DFT results

We ran DFT-r2SCAN on the (001) orthorhombic ScAgSe₂ surface (P2₁2₁2₁, orthorhombic) (19.6 Å film) and found that its surface energy σ is 0.48 J/m^2.
We ran DFT-r2SCAN on a neutral Mg-on-Al antisite in MgY3Pd2CuAl2 (Amm2) (36-atom cell) and found that its N(E) within ~0.4 eV of EF is 0.593 states/eV per atom.
We ran r2SCAN+SOC on the (010) surface of Sr2AgAl (P21/m) (4.7 Å film) and found that its N(E) within ~0.2 eV of EF is 0.779 states/eV per atom.
When SrScIn (P4/nmm) is calculated with PET-OMAD-S (machine-learned potential), the lowest zone-center optical phonon frequency (negative if imaginary) is 79.12 cm-1.
When rhombohedral ScBiTe₃ (R3m, rhombohedral) is calculated with rVV10, the lowest zone-center optical phonon frequency (negative if imaginary) is 37.93 cm-1.
When orthorhombic Y₃IrO₇ (Cmcm, orthorhombic) is calculated with DFT-HSE06, the largest atomic spin magnetic moment is 1.062 μB.
When a Cl(C) center in orthorhombic aluminum tetraoxycarbide (Al₄CO₄) (Cmc2₁, orthorhombic) (1 in 4) is calculated with DFT-HSE06, the substitutional energy is 3.36 eV.
When a sheet of monoclinic TaSn₂SSe₅ (Cm, monoclinic) (1 layer) is calculated with HSE12 (remark: doubtful), the vacuum work function is 5.30 eV.